* α-cristobalite SiO2(101) with 4.9 single silanols per nm², reaction O-Ni(dmap)* + H2O → O-Ni(OH)* + Hdmap (co-reactant's ligand exchange; following O-H* + Ni(dmap)2 → O-Ni(dmap)* + Hdmap; the grafted Ni is bonded to one O of the surface; dmap = 1-dimethylamino-2-propoxo), 1.63 nm² cell: rev-vdW-DF2//r2SCAN+rVV10 (remark: r2SCAN+rVV10 missed its lab check on barriers; a higher saddle may lie on the way; the reference surface isn't in its lowest form; the reference surface relaxed to a lower form) forward reaction barrier from the adsorbed state 0.53 eV, reverse activation energy from the adsorbed products 0.02 eV, overall activation energy, largest rise from any state to a later one, with desorption included 1.77 eV
* germanium (100)-(2×1) with a single chlorine on each dimer atom, etch step (*Ge)2(*GeCl)GeCl + Cl2(g) → (*Ge)(*GeCl)GeCl2 + *GeCl (Cl2 breaking the Ge-Ge back bond), surface unit cell of 1.28 nm²: rev-vdW-DF2//r2SCAN+rVV10 (remark: r2SCAN+rVV10 missed its lab check on barriers; a lower path may exist; its electronic state is in doubt) intrinsic barrier from the adsorbed state 0.97 eV, ETS relative to the separated reactants 0.79 eV, transition-state energy relative to the final state, ETS − EFS 2.26 eV, overall barrier (largest rise from any state to a later one) 0.97 eV
* Si(110) with a monolayer of H (one on each outermost Si atom), etch step (*Si)Si(OH)3 + H2O(g) + H2O(g) → *SiH + H2O(g) + Si(OH)4(g) (H2O breaking the last Si-Si back bond, with a second H2O as the proton's relay; once the site has reacted with 2 H2O), 1.25 nm² supercell: HSE06-D3(BJ)//r2SCAN+rVV10 with a CCSD(T) cluster correction (remark: r2SCAN+rVV10 missed its lab check on barriers; a lower path may exist; in some methods the barrier is that of a needless saddle; the relay never takes the proton) ETS − E_intermediate 1.42 eV, ETS (relative to separated reactants) 0.45 eV, overall activation energy (maximum energy rise from any state to any later state, desorption included) 1.42 eV
* β-Si3N4(10-10) surface with 4.5 NH2 groups and 4.5 NH groups per nm², etch step (*N)SiF3 + HF(g) → *NH + SiF4(g) (HF breaking the last Si-N back bond, with a neighbouring group of the surface as the proton's relay; once the site has reacted with 2 HF; the site also has a dative bond to *NH2), 1.32 nm² supercell: HSE06-D3(BJ)//r2SCAN+rVV10 (remark: r2SCAN+rVV10 missed its lab check on barriers) ΔE‡ relative to the adsorbed reactants 1.55 eV, ETS (relative to separated reactants) 0.78 eV, reverse activation energy relative to the adsorbed products 1.45 eV, overall activation energy (maximum energy rise from any state to any later state, desorption included) 1.55 eV